Simulation summary

A Cu substitutional in Si-I (charge +1, spin 1, about C3v symmetry, nucleus: Si with 4 Si at 2.35 to 2.36 Å, 5.94 Å from the atom with the most spin, mean of 6 alike) was studied in r2SCAN on HSE06 geometries (remark: the ground state is unsure; the isotropic part lacks core polarization), where its Fermi-contact hyperfine coupling a for silicon-29 equals -7.90 MHz and its ²⁹Si anisotropic hyperfine parameter b (with A∥ = a + 2b) equals -2.22 MHz. The Cl-vacancy pair (Cl_{C}–V_{Si}) in 4H-SiC (4H polytype, charge 0, spin 1/2, on the hexagonal site of C and the quasi-cubic site of Si, about C1 symmetry, nucleus: Si with 4 C at 1.84 to 1.90 Å, 1.84 Å from the atom with the most spin, the lower in isotropic coupling's size of 2 such) was studied in DD-PBE0 on HSE06 geometries (remark: the isotropic part lacks core polarization), where its Fermi-contact hyperfine coupling a for silicon-29 equals 24.7 MHz and its ²⁹Si anisotropic hyperfine parameter b (with A∥ = a + 2b) equals -1.11 MHz. An oxygen–silicon divacancy (V_{O}–V_{Si}) in tetragonal HfSiO4 (space group I4_1/amd, #141) (charge -3, spin 1/2, about Cs symmetry, nucleus: Si with 4 O at 1.62 Å, 3.64 Å from the atom with the most spin) was studied in PBEsol on HSE06 geometries (remark: the isotropic part lacks core polarization), where its Fermi-contact hyperfine coupling a for silicon-29 equals -24.2 MHz and its ²⁹Si anisotropic hyperfine parameter b (with A∥ = a + 2b) equals -0.97 MHz. Within DD-PBE0 on HSE06 geometries, the Zr-vacancy pair (Zr_{Si}–V_{O}) in quartz (SiO2) (space group P3_221, #154) (charge -1, spin 1/2, about C1 symmetry, nucleus: Si with 3 O at 1.68 Å, 2.66 Å from the atom with the most spin) (remark: the isotropic part lacks core polarization) is found to have a Fermi-contact hyperfine coupling a for silicon-29 of 85.7 MHz and a ²⁹Si anisotropic hyperfine parameter b (with A∥ = a + 2b) of -5.84 MHz. A Ga atom occupying a Si lattice site in β-Si3N4 (space group P6_3/m, #176) (charge 0, spin 1/2, about Cs symmetry, nucleus: Si with 4 N at 1.73 to 1.74 Å, 3.35 Å from the atom with the most spin, mean of 4 alike) was studied in PBEsol on HSE06 geometries (remark: the isotropic part lacks core polarization), where its Fermi-contact hyperfine coupling a for silicon-29 equals 4.09 MHz and its ²⁹Si anisotropic hyperfine parameter b (with A∥ = a + 2b) equals -0.36 MHz. The O-vacancy pair (O_{N}–V_{N}) in sinoite (Si2N2O) (charge +1, spin 1/2, about C1 symmetry, nucleus: Si with 1 O at 1.63 Å and 1 N at 1.74 Å, 2.56 Å from the atom with the most spin) was studied in DD-PBE0 on HSE06 geometries (remark: this charge is never the stable one; the isotropic part lacks core polarization), where its Fermi-contact hyperfine coupling a for silicon-29 equals 56.8 MHz and its ²⁹Si anisotropic hyperfine parameter b (with A∥ = a + 2b) equals -27.6 MHz.